1. Sn4CuAg3La2 [P-4m2]: r²SCAN a 4.591 Å, c-axis length 11.39 Å
2. Mn2LaBSi2 [P4/mmm], substitutional gallium impurity at the boron site (Ga_B), 1 out of 4: r²SCAN (remark: doubtful: the cells may be in different spin or electronic states, so their differences needn't come from the stated change) a 4.213 Å, c-axis length 5.547 Å, average of the 4 shortest interatomic distances from the doping site 2.300 Å, atomic volume change ΔΩ/Ω_0 12.26 %
3. TaGe [P213], substitutional tin impurity at the germanium site (Sn_Ge), 1 out of 16: DFT-LDA (remark: doubtful: it includes the strain energy of another functional's geometry) energy of substitution 0.93 eV
4. Sc2InS4 [I41/amd], Se substituting for S, 1 in 16: BEEF-vdW (remark: doubtful: it includes the strain energy of another functional's geometry) energy of substitution 0.43 eV
5. CdK2O2 (010) [Pbcn], film 12.3 angstroms in thickness: r²SCAN E_vac − E_VBM 3.55 eV
6. CuGe [P63/mmc], neutral copper vacancy (V_Cu), 32-site supercell, μ_Ge at the Ge-rich limit: BEEF-vdW (remark: doubtful: it includes the strain energy of another functional's geometry) formation enthalpy 0.46 eV
7. GeSi5 [R32]: GGA-PBEsol ΔE_f 0.02 eV per atom
8. W2Ru2Cu3Ni [Fmmm]: r²SCAN average nearest-neighbor distance around Cu (CN = 12) 2.645 Å